Simulation summary

A Ga atom (bonded to 4 O; to 5 O without the defect; 3.02 Å from the defect) at interstitial H (charge -1; as a hydroxyl; nearest metals In at 2.5 Å, In at 2.7 Å, Ga at 2.9 Å, In at 3.0 Å and Ga at 3.0 Å) in low-density non-crystalline InGaZnO4 (mass density 5.53 g/cm³) was studied in HSE06 on r2SCAN geometries (remark: such values missed their lab check; a learned potential made the glass; it may ionize in a larger cell; metals trap two of the electrons, and in HSE06 such forms are almost never as stable as charge +1), where its quadrupole coupling C_Q of ⁷¹Ga equals 17.6 MHz.
Within r²SCAN, a Ga atom (bonded to 4 O; 3.34 Å from the defect) at interstitial H (charge +1; as a hydroxyl; nearest metals Zn at 2.4 Å, Ga at 2.4 Å, In at 2.7 Å, Zn at 3.1 Å and In at 3.1 Å) in amorphous multicomponent oxide with In, Ga and Zn cations in a mole ratio of 1:3:2 (remark: such values missed their lab check; a learned potential made the glass) is found to have a quadrupole coupling C_Q of ⁷¹Ga of -20.6 MHz and a field-gradient asymmetry η of 0.87.
Within LAK on r2SCAN geometries, a Ga atom (bonded to 4 O; 3.02 Å from the defect) at an O vacancy (charge 0; the missing O was bonded to 2 In and 1 Ga; nearest metals Ga at 1.6 Å, In at 1.9 Å, In at 2.4 Å, Ga at 3.0 Å and Ga at 3.4 Å) in a-InGaO (In:Ga = 1:2) (remark: such values missed their lab check; a learned potential made the glass) is found to have a quadrupole coupling C_Q of ⁷¹Ga of -14.6 MHz.
A Ga atom (bonded to 5 O at 1.90 to 2.01 Å) in amorphous Ga2O3 (defect-free, quenched sample 3) was studied in r2SCAN with semicore states (remark: such values missed their lab check; a learned potential made the glass; the sign means little, as η is near 1), where its quadrupole coupling C_Q of ⁷¹Ga equals -17.4 MHz.
Within LAK on r2SCAN geometries, a Ga atom (bonded to 5 O; 3.62 Å from the defect) at an O vacancy (charge +2; the missing O was bonded to 2 In and 1 Ga; nearest metals Ga at 2.2 Å, In at 2.5 Å, In at 2.6 Å, Ga at 3.1 Å and In at 3.4 Å) in amorphous multicomponent oxide with In, Ga and Zn cations in a mole ratio of 1:4:1 (remark: such values missed their lab check; a learned potential made the glass) is found to have a quadrupole coupling C_Q of ⁷¹Ga of 22.3 MHz.
Within r2SCAN with semicore states, a Ga atom (bonded to 5 O at 1.87 to 2.09 Å) in a-GaZnO (Ga:Zn = 1:1) (defect-free, quenched sample 2) (remark: such values missed their lab check; a learned potential made the glass) is found to have a quadrupole coupling C_Q of ⁷¹Ga of -25.9 MHz.
A Ga atom (bonded to 4 O at 1.82 to 1.90 Å) in amorphous multicomponent oxide with In, Ga and Zn cations in a mole ratio of 1:1:2 (defect-free, quenched sample 4) was studied in r²SCAN (remark: such values missed their lab check; a learned potential made the glass), where its quadrupole coupling C_Q of ⁷¹Ga equals 20.7 MHz and its field-gradient asymmetry η equals 0.52.
A Ga atom (bonded to 4 O at 1.80 to 1.88 Å) in amorphous multicomponent oxide with In, Ga and Zn cations in a mole ratio of 1:2:1 (defect-free, quenched sample 4) was studied in HSE06 on r2SCAN geometries (remark: such values missed their lab check; a learned potential made the glass), where its quadrupole coupling C_Q of ⁷¹Ga equals -23.0 MHz.
A Ga atom (bonded to 5 O at 1.80 to 2.21 Å) in a-InGaO (In:Ga = 1:1) (defect-free, quenched sample 4) was studied in LAK on r2SCAN geometries (remark: such values missed their lab check; a learned potential made the glass), where its quadrupole coupling C_Q of ⁷¹Ga equals 27.2 MHz.
Within r²SCAN, a Ga atom (bonded to 5 O; 3.98 Å from the defect) at an O vacancy holding one H (charge +1; as H on metal; the missing O was bonded to 3 Ga; nearest metals Ga at 2.0 Å, Ga at 2.4 Å, Ga at 2.5 Å, Ga at 3.1 Å and Zn at 3.5 Å) in a-GaZnO (Ga:Zn = 5:1) (remark: such values missed their lab check; a learned potential made the glass; the sign means little, as η is near 1) is found to have a quadrupole coupling C_Q of ⁷¹Ga of 11.6 MHz and a field-gradient asymmetry η of 0.91.